DFT results

## GeIrNb in Pnma
DFT (r2SCAN) results
average interband ε₂ between 800 and 2500 nm: 36

## MoMn4Al in F-43m
DFT (r2SCAN) results
absorption cross section per unit volume of a small sphere in water from 400 to 700 nm: 10 μm²/μm³
absorption cross section per unit volume of a small sphere in water from 700 to 1350 nm: 3.9 μm²/μm³

## NbRuV in P4/nmm
DFT (r2SCAN) results
average interband ε₂ between 800 and 2500 nm: 51

## AlBaGaZn2 in I-4m2
DFT (r2SCAN) results
hyperbolic window width: 0.00 eV
average interband ε₂ between 800 and 2500 nm: 22

## Sc3Cu2Ge4 in C2/m
DFT (r2SCAN) results
shear elastic modulus: 56.4 GPa
elastic modulus: 143 GPa
Poisson's ratio ν: 0.27
D_calc: 5.99 g/cm^3
bulk modulus −V(∂P/∂V): 103 GPa
universal anisotropy index A^U: 0.84

## AsLa4Se3 in I4/mmm
r²SCAN+rVV10 results
R(450 nm): 19 %
R(550 nm): 19 %
R(633 nm): 10 %
R(650 nm): 10 %

## Zn(H2PO2)2·H2O in P21/c
r²SCAN shifted to the HSE06 gap results
static refractive index n(0): 1.60
high-frequency dielectric constant: 2.56
n(589 nm): 1.62
long-wavelength birefringence: 0.019
589 nm birefringence: 0.019
V-number: 62

## F6RbRhSr in Imma
DFT (r2SCAN) results
unsigned quadrupole coupling constant (QCC) of Sr: 59.2 MHz
highest nuclear quadrupole resonance frequency of strontium: 9.39 MHz
EFG V_zz (Rh): 12.0 ×10²¹ V/m²
EFG asymmetry (Rh): 0.10

## AgSe3SnY in Cmcm
DFT (r2SCAN) results
mean Ag Bader volume: 19.8 Å3
mean Y Bader volume: 15.3 Å3
mean Sn Bader volume: 24.0 Å3
mean Se Bader volume: 30.2 Å3

## Np3Rb3S8Zr in R-3m
r²SCAN+rVV10 results
N_v at room temperature: 5.2e+19 cm^-3
separation of the two highest valence bands in the VBM spin channel: 0.00 eV
energy spacing ΔE between the α- and β-spin valence-band tops: 2.16 eV

## C4H2KN3O in P21/c
r²SCAN+rVV10 results
shear elastic modulus: 6.5 GPa
elastic modulus: 17.6 GPa
Poisson's ratio ν: 0.36
D_calc: 1.68 g/cm^3
bulk modulus −V(∂P/∂V): 19.7 GPa
universal anisotropy index A^U: 4.7

## C12H13NO5 in P21
r²SCAN+rVV10 results
shortest H–O bond length: 0.99 Å
shortest C–H bond length: 1.08 Å
shortest C–O bond length: 1.21 Å
shortest C–N bond length: 1.34 Å
closest C–C contact distance: 1.39 Å